Simulation summary

Within B3PW91, RbCuC2 in P4_2/mmc is found to have a theoretical largest energy gap near the Fermi level of 3.487 eV and a theoretical occupied-unoccupied gap of 3.487 eV.